Simulation summary

Bi2Pb2STe4 [R3m] by DFT-LDA -> volume 32 Å^3/atom